First-principles data

r2SCAN predicts that Cs2PoBrCl5 in I4mm, #107 (+1% biaxial strain in the (100) plane) has a lowest optical-branch frequency at the BZ center (negative for an imaginary mode) of 30.58 cm^-1, a direction-averaged optical dielectric constant of 3.067 and a directionally averaged long-wavelength refractive index of 1.751.
PET-OMat-S (machine-learned potential) predicts that Cu4Si2Te5S in Cm, #8 has a polycrystalline shear modulus in the Voigt-Reuss-Hill approximation of 23.86 GPa, a modulus of elasticity (Hill average) of 62.53 GPa, a highest Gamma-point phonon wavenumber of the calculated cell of 347.5 cm^-1, an energy of mixing ΔE_mix (reference states: Cu2SiS3 and Cu2SiTe3, both in space group Imm2) of 37.05 meV/atom, a Poisson's ratio (Voigt–Reuss–Hill average) of 0.310 and a longitudinal wave speed c_L in a polycrystal of 3.991 km s⁻¹.
r2SCAN predicts that Zn2Au2Pd in R-3m, #166 (remark: without LO-TO splitting) has a highest-frequency Γ mode without LO–TO splitting of 179 cm^-1.
PET-MAD-S 1.6 (machine-learned potential) predicts that ZnCdMgTeSe2 in C2, #5 has an atomic volume of 27.9 Å³/atom.